Calculated properties

Compound  Symmetry  Method  Formation energy from the elements [eV per atom]
Cs2SnF6 (cesium hexafluorostannate(IV))  P-3m1  r2SCAN  -3.02